Calculated properties

Q: What does G0W0@ωB97X-D3(BJ)//ωB97X-D3(BJ) give for gaseous SbOCl3 (name: trichlorooxoantimony) (remark: not checked against measurements)?
A: The electron binding energy of occupied level 2, numbered downward from the highest with degenerate levels taken together is 12.6 eV, the electron binding energy of occupied level 3, numbered downward from the highest with degenerate levels taken together is 12.9 eV, the electron binding energy of occupied level 4, numbered downward from the highest with degenerate levels taken together is 13.5 eV, the electron binding energy of occupied level 5, numbered downward from the highest with degenerate levels taken together is 14.3 eV, the electron binding energy of occupied level 6, numbered downward from the highest with degenerate levels taken together is 15.3 eV and the electron binding energy of occupied level 7, numbered downward from the highest with degenerate levels taken together is 19.0 eV.

Task: estimate the G0W0@ωB97X-D3(BJ)//ωB97X-D3(BJ) result for gaseous LiCp (name: (cyclopentadienyl)lithium) (remark: not checked against measurements).
Answer: electron binding energy of occupied level 2, numbered downward from the highest with degenerate levels taken together 12.4 eV, electron binding energy of occupied level 3, numbered downward from the highest with degenerate levels taken together 12.4 eV, electron binding energy of occupied level 4, numbered downward from the highest with degenerate levels taken together 13.1 eV, electron binding energy of occupied level 5, numbered downward from the highest with degenerate levels taken together 16.9 eV, electron binding energy of occupied level 6, numbered downward from the highest with degenerate levels taken together 17.3 eV and electron binding energy of occupied level 7, numbered downward from the highest with degenerate levels taken together 21.7 eV